Computed values

| crystal | symmetry | case | functional | remark | formation energy E_f [eV] |
|---|---|---|---|---|---|
| Co2Ge | P4/nmm, no. 129 | neutral antisite Co on the Ge sublattice, Co-rich limit, 24-atom supercell | HSE06 hybrid DFT | doubtful: it includes the strain energy of another functional's geometry | 1.54 |
| Sc2PdAg | Fm-3m | neutral Ag vacancy, 32-atom cell, from the pure elements | DFT (PBEsol) | - | 1.08 |
| ordered MnGa0.25Al0.75 | Pmmm, no. 47 | neutral antisite Al on the Mn sublattice (next to 6 Al, 2 Ga and 4 Mn), 32-atom cell, chemical potentials of the pure elements | DFT (PBEsol) | - | 0.52 |
| BaPb2I6 | R-3m, no. 166 | neutral I monovacancy (site 3 of 3), 36-atom cell, chemical potentials of the pure elements | MACE-MPA-0+D3(BJ) (machine-learned potential) | - | 2.65 |
| YPdAuIn | F-43m | neutral Pd vacancy, 32-atom cell, from the pure elements | r2SCAN+SOC | doubtful: it includes the strain energy of another functional's geometry | 0.79 |
| MgPd4Sb | C2/m, no. 12 | neutral Mg monovacancy, 36-atom cell, chemical potentials of the pure elements | BEEF-vdW | doubtful: it includes the strain energy of another functional's geometry | 1.59 |
| Li2YBiTe4 | P2/m, no. 10 | neutral Y monovacancy, 32-atom cell, chemical potentials of the pure elements | mBEEF | doubtful: it includes the strain energy of another functional's geometry | 6.74 |
| Ta3TiV2C6 | P3m1, no. 156 | neutral Ta monovacancy (site 3 of 3), 48-atom cell, chemical potentials of the pure elements | DFT (PBEsol) | - | 4.53 |
| HfTaSe3Te | P3m1, no. 156 | neutral antisite Ta on the Hf sublattice, 24-atom cell, chemical potentials of the pure elements | BEEF-vdW | doubtful: it includes the strain energy of another functional's geometry | 1.79 |
| Hf4SiC2 | P21/m, no. 11 | neutral Hf monovacancy (16-fold site), 28-atom cell, chemical potentials of the pure elements | r2SCAN meta-GGA | - | 4.21 |
| Ti7Al | Fm-3m, no. 225 | neutral Al monovacancy, Al-rich limit, 32-atom supercell | BEEF-vdW | - | 3.37 |
| Sn3Si5 | Pmm2 | neutral F interstitial, 32-atom cell, Si-rich | HSE06 hybrid DFT | doubtful: it includes the strain energy of another functional's geometry | -1.92 |
| Y8CP3S4 | R-3m | neutral Y interstitial, 32-atom cell, from the pure elements | DFT (PBEsol) | - | 4.85 |
| Ni2HfGe2 | P4/nmm, no. 129 | neutral Ni monovacancy (5-fold site), 40-atom cell, chemical potentials of the pure elements | DFT (PBEsol) | - | 1.20 |
| inverse Heusler Fe2CoSi | F-43m, no. 216 | neutral Co monovacancy, 32-atom cell, chemical potentials of the pure elements | mBEEF | doubtful: it includes the strain energy of another functional's geometry | 2.15 |
| V2OF4 | P-1, no. 2 | neutral F monovacancy (3-fold site), 28-atom cell, chemical potentials of the pure elements | HSE06 hybrid DFT | - | 5.82 |
| In4Al3Sb7 | Imm2, no. 44 | neutral In monovacancy (site 2 of 2), 28-atom cell, chemical potentials of the pure elements | HSE06 hybrid DFT | doubtful: it includes the strain energy of another functional's geometry | 3.38 |
| VTa2NbC4 | I-4m2, no. 119 | neutral Nb monovacancy, 32-atom cell, chemical potentials of the pure elements | HSE06 hybrid DFT | doubtful: it includes the strain energy of another functional's geometry | 4.98 |
| BaGaGeH | P3m1, no. 156 | neutral Ga monovacancy, 36-atom cell, chemical potentials of the pure elements | r2SCAN meta-GGA | - | 3.10 |
| Al3BN2P2 | P3m1, no. 156 | neutral H interstitial defect, 32-atom cell, chemical potentials of the pure elements | DFT (PBEsol) | - | 0.34 |
| GaAlNP | Pmn21, no. 31 | neutral antisite Ga on the P sublattice, 32-atom cell, chemical potentials of the pure elements | HSE06 hybrid DFT | doubtful: it includes the strain energy of another functional's geometry | 2.56 |
| Li4SrBi2 | R-3m, no. 166 | neutral Li monovacancy (6-fold site), 49-atom cell, chemical potentials of the pure elements | DFT-LDA | doubtful: it includes the strain energy of another functional's geometry | 1.35 |
| YCd2SbO6 | R3, no. 146 | neutral Sb monovacancy, 40-atom cell, chemical potentials of the pure elements | r2SCAN meta-GGA | - | 14.07 |
| C15 YbFe2 | Fd-3m, no. 227 | neutral H interstitial defect, Yb-rich limit, 24-atom supercell | DFT (PBEsol) | - | -0.41 |
| Ti10Si7 | P-31m | neutral Ti vacancy (site 2 of 3), 34-atom cell, Si-rich | r2SCAN meta-GGA | - | 1.77 |
| La2Pd6B | P-3m1, no. 164 | neutral B self-interstitial, 27-atom cell, chemical potentials of the pure elements | HSE06 hybrid DFT | doubtful: it includes the strain energy of another functional's geometry | 1.53 |
| Ru7IrSi8 | Fmmm | neutral Ir-on-Si antisite (next to 1 Ir, 7 Ru and 6 Si), 32-atom cell, from the pure elements | DFT (PBEsol) | - | 3.00 |
| HfIr3B4 | P63/m, no. 176 | neutral antisite Ir on the Hf sublattice, 32-atom cell, chemical potentials of the pure elements | SevenNet-l3i5 (machine-learned potential) | - | 4.66 |
| Mn2Al3Si2 | Cm, no. 8 | neutral Al self-interstitial, 35-atom cell, chemical potentials of the pure elements | MACE-MPA-0 (machine-learned potential) | - | 0.92 |
| Nb2Rh3Ni3 | Pmmm | neutral Rh-on-Ni antisite (next to 4 Nb, 4 Ni and 4 Rh), 32-atom cell, from the pure elements | r2SCAN+rVV10 | - | -0.38 |
| BaMoO3 | R-3m, no. 166 | neutral Mo monovacancy (site 1 of 2), 30-atom cell, chemical potentials of the pure elements | r2SCAN+D3(BJ) | - | -0.55 |
| GeSi11 | R3, no. 146 | neutral H interstitial defect, Si-rich limit, 48-atom supercell | HSE06 hybrid DFT | doubtful: it includes the strain energy of another functional's geometry | 1.82 |